{"formula": "tetragonal Ga2V2Y", "sg": "I4/mmm", "case": "under an applied pressure of 15 GPa", "xc": "DFT (LDA)", "density of states N(E) averaged over approximately EF ± 0.2 eV [states/eV per atom]": 0.915}
{"formula": "rhombohedral Al2Ga3N3P2", "sg": "R3m", "xc": "HISS", "density of states N(E) averaged over approximately EF ± 0.2 eV [states/eV per atom]": 0.014}
{"formula": "Ti2IrAl3", "sg": "R-3m", "xc": "DFT (LDA)", "density of states N(E) averaged over approximately EF ± 0.2 eV [states/eV per atom]": 0.830}
{"formula": "monoclinic Ga3InN3As", "sg": "Cm", "case": "under biaxial strain of +3% in the (010) plane, other dimensions fixed", "xc": "HISS", "density of states N(E) averaged over approximately EF ± 0.2 eV [states/eV per atom]": 0.027, "E_strained − E_unstrained [meV per atom]": 27.78, "mean biaxial stress (tension positive) [GPa]": 9.641}
{"formula": "hcp Cu", "xc": "DFT-r2SCAN", "density of states N(E) averaged over approximately EF ± 0.2 eV [states/eV per atom]": 0.312, "mean magnitude of the group velocity on the Fermi surface [10⁵ m/s]": 9.974, "directionally averaged bare plasma frequency [eV]": 8.940, "in-plane Drude plasma frequency [eV]": 8.853, "intraband plasma frequency ωp (E ∥ c) [eV]": 9.111, "directionally averaged resistivity–mean free path product [10⁻¹⁶ Ω m²]": 6.652, "experiment": "Cu (Fm-3m): plasma energy 8.88 eV (Drude fit to measured dielectric function); Cu (phase not stated): plasma energy 8.8 eV (Drude plasma energy), plasma energy 8.8 eV (Drude model parameter)"}
{"formula": "KZn2Cd2As3", "sg": "R-3m", "xc": "LAK", "density of states N(E) averaged over approximately EF ± 0.2 eV [states/eV per atom]": 0.040}
{"formula": "tetragonal Ga2Mn2YC", "sg": "P4/mmm", "case": "uniaxially strained by -3% along [100], zero transverse strain", "xc": "DFT-HSE06", "density of states N(E) averaged over approximately EF ± 0.2 eV [states/eV per atom]": 0.276, "spin polarization ratio near the Fermi energy [%]": 5.23, "largest local spin magnetic moment μ_spin [μ_B]": 3.225, "E_strained − E_unstrained [meV per atom]": 9.556, "uniaxial normal stress (compression negative) [GPa]": -7.186}
{"formula": "orthorhombic SrBaSi4", "sg": "Immm", "xc": "DFT-HSE06", "density of states N(E) averaged over approximately EF ± 0.2 eV [states/eV per atom]": 0.424}